First-principles data

Calculations on a sheet of CdCl2-type CdBr2 [R-3m] (3 layers) with PBE+D3(BJ) yield an average nearest-neighbour interatomic distance of 2.794 angstrom, an out-of-plane distance between the outermost atoms of 15.85 angstrom and an average layer-to-layer distance of 6.338 angstrom.
Calculations on neutral Co on the Si site (Co_{Si}) (next to 3 Co and 1 Ni) in Co1 Ni1 Si3 V1 [R3m] (24-atom cell) with PBEsol yield a mean outward NN displacement Δr around the defect of 0.036 angstrom and a maximum change in position of a host atom of 0.213 angstrom.
Calculations on a Zn substitutional on Sb (ZnSb) in Ag1 I4 Sb1 [P3m1] (1 in 4) with PBE+D3(BJ) yield an a of 4.247 angstrom, a cell length c of 12.65 angstrom, an average of the 6 shortest interatomic distances from the doping site of 2.927 angstrom and an atomic volume change ΔΩ/Ω_0 of -1.662 %.
Calculations on K4ZnCd3O6 [P1] with PBE+D3(BJ) yield an electron effective mass of 0.21 m_e.